{"formula": "cubic Nb", "sg": "Im-3m", "case": "diffusion of Nb-site Ag via Nb vacancies, path: the lowest for long-range travel", "xc": "DFT-r2SCAN", "remark": "a rival form or path lies close; the same calculation in PBEsol missed its lab check", "migration volume (positive if pressure raises the barrier) [Å³]": 1.0, "slope of the migration barrier with tensile biaxial strain in the (110) plane (minimum over orientations) [meV/%]": -86, "slope of the migration barrier with tensile biaxial strain in the (110) plane (maximum over orientations) [meV/%]": 76, "slope of the migration barrier with tensile strain under uniaxial stress along [100] [meV/%]": -3}
{"formula": "wurtzite AlN", "sg": "P63mc", "case": "C_i diffusion, path: the lowest for long-range travel within one plane, charge +2", "xc": "DFT-HSE06", "remark": "a rival form or path lies close; not checked against measurements", "migration volume (positive if pressure raises the barrier) [Å³]": -3.9, "slope of the migration barrier with tensile biaxial strain in the (001) plane [meV/%]": 130, "slope of the migration barrier with tensile strain under uniaxial stress along [100] (minimum over orientations) [meV/%]": -26, "slope of the migration barrier with tensile strain under uniaxial stress along [100] (maximum over orientations) [meV/%]": 131}
{"formula": "orthorhombic HfO2", "sg": "Pca21", "case": "diffusion of O-site C via O vacancies, path: the lowest for long-range travel along one line, charge -2", "xc": "DFT-r2SCAN", "remark": "a rival form or path lies close; not checked against measurements", "migration volume (positive if pressure raises the barrier) [Å³]": 2.6, "slope of the migration barrier with tensile biaxial strain in the (001) plane [meV/%]": -241, "slope of the migration barrier with tensile strain under uniaxial stress along [100] [meV/%]": -59}
{"formula": "anatase (TiO2)", "case": "diffusion of Ti-site Si via Ti vacancies, path: the lowest for long-range travel along one line, charge -4", "xc": "DFT-PBEsol", "remark": "a rival form or path lies close; not checked against measurements", "migration volume (positive if pressure raises the barrier) [Å³]": 3.1, "slope of the migration barrier with tensile biaxial strain in the (001) plane [meV/%]": 184, "slope of the migration barrier with tensile strain under uniaxial stress along [100] (minimum over orientations) [meV/%]": 62, "slope of the migration barrier with tensile strain under uniaxial stress along [100] (maximum over orientations) [meV/%]": 91}